vdW-DF3-opt1 run on In2PSb [P3m1], Ge substituting for P, 1 in 9 finished: mean density of states in a window of roughly ±0.4 eV centred on EF = 0.148 states/eV per atom
PBEsol run on Br3 Cd1 Cl3 Rb1 Sb1 [P1, no. 1] (remark: doubtful) finished: hole eff. mass (directional harmonic avg.) = 3.653 m_e